Calculated properties

Within r2SCAN, DyNi₂B₂C (I4/mmm) is found to have a Re(ε) at 633 nm of 2.4 and an ε″(633 nm) of 18.
Ti₄C₂ON (P2/m) was studied in r2SCAN, where its Re(ε) at 633 nm equals -2.0 and its ε″(633 nm) equals 7.0.
Within r2SCAN, Ba₂Pt₄AgSb₃ (P4̄m2) is found to have a Re(ε) at 633 nm of 2.3 and an ε″(633 nm) of 15.
Co₂Pt₃Cu (P4/mmm) was studied in r2SCAN, where its Re(ε) at 633 nm equals -11 and its ε″(633 nm) equals 26.
Within r2SCAN, Ta₄VW₅ (P4/mmm) is found to have a Re(ε) at 633 nm of -2.4 and an ε″(633 nm) of 17.
Within r²SCAN+rVV10, Sn2TaSe6 (C2/m) is found to have a Re(ε) at 633 nm of 5.5 and an ε″(633 nm) of 11.
BaPt₂As₂ (C2/m) was studied in r2SCAN, where its Re(ε) at 633 nm equals 6.0 and its ε″(633 nm) equals 16.
Ca7Al13 (P-3m1) was studied in r2SCAN, where its Re(ε) at 633 nm equals -1.6 and its ε″(633 nm) equals 19.